First-principles data

| crystal | space group | case | method | result |
|---|---|---|---|---|
| Ag3As (silver arsenide) | Pm-3m, no. 221 | - | DFT-PBE | density of states within about 0.2 eV of the Fermi level 0.333 states/eV per atom; shear modulus (Hill average) 23.03 GPa; Young's modulus (Hill average) 63.51 GPa; elastic constant C11 106.8 GPa; elastic constant C12 77.71 GPa; elastic constant C44 31.38 GPa |
| W2MoN3 (tungsten molybdenum nitride) | P-6m2, no. 187 | - | DFT-PBEsol | density of states within about 0.2 eV of the Fermi level 0.543 states/eV per atom; shear modulus (Hill average) 167.7 GPa; Young's modulus (Hill average) 439.8 GPa; elastic constant C11 671.3 GPa; elastic constant C12 207.1 GPa; elastic constant C13 253.0 GPa |
| Co-Nb-Al compound CoNbAl6 | C2/m, no. 12 | - | DFT-PBE | density of states within about 0.2 eV of the Fermi level 0.418 states/eV per atom |
| CoAl | P213 | +2.4% biaxial strain in the (111) plane | DFT-PBEsol | density of states within about 0.2 eV of the Fermi level 0.846 states/eV per atom; energy relative to the unstrained cell 12.28 meV/atom; mean in-plane stress, positive in tension 6.714 GPa |
| Ni-Al compound Ni3Al4 | C2/m, no. 12 | under uniaxial strain of -1% in the [010] direction | DFT-PBE | density of states within about 0.2 eV of the Fermi level 0.492 states/eV per atom |
| Zn-Pt compound ZnPt | P213, no. 198 | - | TPSS | density of states within about 0.2 eV of the Fermi level 0.401 states/eV per atom |
| alpha-WSi2 | - | - | DFT (r2SCAN) | density of states within about 0.2 eV of the Fermi level 0.072 states/eV per atom |
| TiWAl2 | Pmmm | - | DFT-PBE | density of states within about 0.2 eV of the Fermi level 0.522 states/eV per atom; mean Fermi velocity 4.182 10⁵ m/s |
| B2 NbRu | Pm-3m | - | DFT-PBEsol | density of states within about 0.2 eV of the Fermi level 1.508 states/eV per atom; mean Fermi velocity 3.238 10⁵ m/s; energy relative to the P4/mmm structure 24.47 meV/atom |
| SrScB4C4 | P4/m, no. 83 | under uniaxial strain of -1% in the [110] direction | PBE+SOC | density of states within about 0.2 eV of the Fermi level 0.117 states/eV per atom |
| ordered Ta0.2Nb0.8P | C2/m, no. 12 | - | DFT (r2SCAN) | density of states within about 0.2 eV of the Fermi level 0.562 states/eV per atom |
| In2AlNSb2 | I-4m2, no. 119 | - | PBEsol+D3 | density of states within about 0.2 eV of the Fermi level 0.339 states/eV per atom |